With HISS, we obtain for Ga_Si near the a-SiO₂/a-InGaZnO₄ interface (1.0 Å deep in the a-SiO₂ layer measured from interface 2, bonded to 4 O) (remark: one site in one model; a metastable level in HSE06; involves a charge at which the stack's own anions bond to each other; the same calculation in HSE06 missed its lab check) an E_t − E_v (+1/0), a-InGaZnO₄ of 2.10 eV. With HISS, we obtain for an O vacancy with added N near the interface of amorphous Al2O3 on amorphous InGaZnO4 (2.0 Å into the amorphous Al2O3 from interface 2) (remark: one site in one model; a metastable level in HSE06; the passivant doesn't stay bonded at the defect; includes a wider rearrangement of the stack; an unsure charge correction; its depth differs with its charge; the same calculation in HSE06 missed its lab check) an E_t − E_v (+4/+3), a-InGaZnO₄ of 3.40 eV.